Crystal	System	Functional	Remark	Result
O_i point defect near the interface of a-Al2O3 on a-InGaZnO4	1.5 Å into the amorphous InGaZnO4 from interface 2, bonded to 1 In + 2 O at charge +2, bonded to 1 Al + 1 Ga + 1 In + 1 Zn at charge -2	TASK	one site in one model; includes a wider rearrangement of the stack; not converged with the cell's size; its depth differs with its charge; the same calculation in HSE06 missed its lab check	spacing of the (q/q−1) and (q+1/q) charge transition levels, U_eff = ε(q/q−1) − ε(q+1/q), at q = -1 -0.18 eV
CNH* → CN* + H* on Pt(111)	-	RPBE//rev-vdW-DF2	not checked against measurements	reaction energy E_rxn, non-interacting separate adsorbates 0.74 eV
α-cristobalite SiO2(101) surface with 4.9 single silanol groups per nm²	band of the Si-O stretch of OH bonded to Si (mixed with the motion of the slab's own bonds; one mode per cell) at the reacting site before the step O-HfCl3* + H → O-HfCl2* + HCl (earlier: HfCl4 binds at O-H and loses Cl as HCl), 1.6 nm² surface cell	DFT-PBEsol	not checked against measurements	out-of-plane IR intensity per cell 17 km/mol
Cl/NH-terminated β-Si3N4(0001) (6.0 Cl/nm², 6.0 NH/nm²)	etch step (*N)2SiCl2 + HF(g) → (*N)SiCl2F + *NH (HF breaking the Si-N back bond; once the site has reacted with 1 HCl; the site also has a dative bond to *NH2), cell area 1.50 nm²	RPBE//r2SCAN+rVV10	not checked against measurements; includes the relief of any strain from the step before; other bonds change too	energy of reaction (infinitely separated reactants to product) -1.88 eV
a-InGaZnO4 model prepared by cooling at 270 K/ps	metal with a share of the trapped electrons at an O vacancy holding one H (charge -1; with two electrons trapped on metals)	HSE06 ΔSCF on r2SCAN geometries	not checked against measurements; a learned potential made the glass; without the cell's charged background, about 0.2 eV higher per unit of positive charge; most sites may ionize in a larger cell; most sites include a lasting rearrangement of the glass; most sites are probably less stable than at charge +1	mean Zn 2p core-level binding-energy shift over 11 Zn sites (relative to the Zn mean in the defect-free film) -0.13 eV; Zn 2p BE shift vs. the defect-free film's Zn mean (lowest of 11 Zn sites) -1.31 eV; highest zinc 2p binding-energy shift among the 11 sites occupied by zinc, with that element's mean in the defect-free film taken as zero 0.56 eV
amorphous In-Zn oxide (In:Zn = 1:5)	In atom (bonded to 6 O; 3.25 Å from the defect) at interstitial H (charge -1; as H on metal; nearest metals Zn at 1.7 Å, Zn at 1.7 Å, Zn at 2.6 Å, In at 2.6 Å and In at 3.3 Å)	DFT-r2SCAN	such values missed their lab check, which had only other elements; a learned potential made the glass; usually not the lowest form at this charge	C_Q(¹¹⁵In) 133 MHz; EFG asymmetry parameter η 0.56
amorphous In-Zn oxide (In:Zn = 2:1)	In atom (bonded to 5 O; 3.33 Å from the defect) at interstitial H (charge -1; as H on metal; nearest metals Zn at 1.7 Å, In at 2.0 Å, Zn at 2.5 Å, In at 3.1 Å and In at 3.3 Å)	HSE06 on r2SCAN geometries	such values missed their lab check, which had only other elements; a learned potential made the glass; usually not the lowest form at this charge; includes a lasting rearrangement of the glass; the sign means little, as η is near 1	C_Q(¹¹⁵In) -175 MHz
amorphous HfO2 with 6.7 OH per nm²	recoil ejection of Hf(OH) from the surface, whole Hf(OH) group kicked along the outward surface normal, 6 Hf–O bonds to the surface, group's Hf atom 2.22 Å below the topmost atom, 1.19 nm² cell, 0 K	HSE06 on r2SCAN geometries	not checked against measurements; a learned potential made the glass	energy cost of removing a neutral Hf(OH) group with both fragment and surface held rigid 20.24 eV
zinc-blende SZn	N_S, spin state with total moment 1 μB for defect charge +2 and 0 μB for defect charge +1	DD-r2SCAN	it has rearranged away from the named sites	(2+/+) level relative to the valence band maximum 0.34 eV; (2+/+) level's depth below the conduction band minimum 3.59 eV
isolated slab of 7 cation layers cleaved from bulk α-Al2O3 (corundum, R-3c) along the (0001) plane	indices on the 4.8×4.8×13.0 Å cell, (2×2) cell, no passivation, 1 substitutional In on Al per 78 Å² supercell, dopants at mid-slab	one-shot HSE06 on r2SCAN+rVV10 orbitals and geometries	not checked against measurements; the k-mesh can miss a band edge	ionization energy (IE) on the side with the higher vacuum energy 7.48 eV; IE (lower-E_vac face) 7.26 eV; EA (higher-vacuum-level surface) 1.40 eV; electron affinity relative to the lower of the film's two vacuum levels 1.18 eV; computed Eg (counting any surface states) 6.08 eV
α-Al2O3	nearest-neighbor N_O–Hf_Al pair, charge +1, spin 1/2, about C1 symmetry, nucleus: O with 3 Al at 1.85 to 2.02 Å and 1 Hf at 1.97 Å, 4.06 Å from the atom with the most spin	r2SCAN on HSE06 geometries	-	¹⁷O quadrupole coupling constant 2.10 MHz; net unpaired spin inside the atomic Voronoi polyhedron 0.019 electrons
an extra B atom in amorphous Ti42Si8N50	mean over cells, without zero-point energy	RPBE on rescaled r2SCAN geometries	not checked against measurements; a most stable site has a host atom moved to another place, and a lower one may have been missed; the glass itself settled at a site, which makes this unsure; a cell of the glass isn't fully settled; the settled glass's own saddles weren't calculated, which makes the barrier unsure; an unconverged hop may be higher; for H in metallic glasses such barriers are mostly above the measured ones; a learned potential made the glass	energy barrier to diffusion E_diff 2.88 eV
sphalerite-type Al0.67Sc0.33N with 4.17% Hf occupancy of the cation sites and 4.17% C occupancy of the anion sites	0 GPa, Al30Sc16Hf2C2N46 quasirandom supercell, single configuration	DFT-r2SCAN	the same calculation in HSE06 missed its lab check	computed Eg (counting any defect levels) 2.44 eV
free-standing (011) slab of polar orthorhombic (Pca21) Hf0.5Zr0.5O2 with 8 cation layers	polar c axis, alternating Hf and Zr planes, under -1.5% biaxial strain, clean surfaces	r2SCAN+rVV10	this method missed its lab check; it may have no barrier to the lower form; only metastable	relative change in interlayer spacing from the bulk value for cation layers 7 and 8 (layer 1 at the positive face of the polarisation) -16.5 %
Zr(CH3NCH2)(N(CH3)2)2Cp adsorbed on Al-terminated D023-ZrAl3(110)	-	rev-vdW-DF2	-	Bader charge on the adsorbate (net) -1.45 e; ΔΦ_ads at an area of 2.45 nm² per adsorbate -0.85 eV; highest adsorbate normal-mode frequency (harmonic approximation) 3175 cm⁻¹
a-InGaO (In:Ga = 1:1)	36 In atoms, undefected host, quenched structure no. 6	r2SCAN with semicore states	such values missed their lab check, which had only other elements; a learned potential made the glass	average absolute nuclear quadrupole coupling constant C_Q of ¹¹⁵In across all sites 236 MHz; ⟨abs(C_Q)⟩ of ¹¹⁵In over the 19 sites with 5 In–O bonds each 245 MHz; ⟨abs(C_Q)⟩ of ¹¹⁵In over the 15 sites with 6 In–O bonds each 218 MHz